Simulation summary

With LDA+SOC, we obtain for PbGeTe4 (I422) (+1% biaxial strain in the (001) plane, other dimensions held) a density of states within about 0.2 eV of the Fermi level of 0.212 states/eV per atom.

Calculations on PtMgSrGe2 (I-4m2) ((001) plane strained biaxially by +1.5%) with WC yield a density of states within about 0.2 eV of the Fermi level of 0.365 states/eV per atom.

With DFT (PBEsol), we obtain for CoW2 (Fmmm) a density of states within about 0.2 eV of the Fermi level of 0.571 states/eV per atom, a mean Fermi velocity of 4.637 10⁵ m/s, a shear modulus (Hill average) of 99.12 GPa, a Young's modulus (Hill average) of 268.7 GPa, a Poisson's ratio (Hill average) of 0.355 and a longitudinal speed of sound in a polycrystal of 5.078 km/s.

Calculations on NbHfBN (R3m) with hybrid DFT (HSE06) yield a density of states within about 0.2 eV of the Fermi level of 0.299 states/eV per atom and a mean Fermi velocity of 6.815 10⁵ m/s.